First-principles data

| Formula | Theory | Remark | Maximum binding energy over all sites, relative to the free atom (positive = bound) [eV] | Energy at the global minimum site vs. adatom on the pristine sheet [eV] |
|---|---|---|---|---|
| single Y adatom on free-standing monolayer h-BN with a six-atom ring vacancy | RPBE on r2SCAN+rVV10 geometries | the same calculation in r2SCAN+rVV10 missed its lab check | 7.62 | -7.67 |